## YC6 (space group Pm-3m)
r²SCAN results
average distance from each atom to its closest neighbor: 1.539 angstrom
length of lattice vector a: 4.060 angstrom

## hcp Mg (space group P63/mmc)
vdW-DF-C09 results
remark: doubtful
⟨vF⟩: 10.58 10⁵ m/s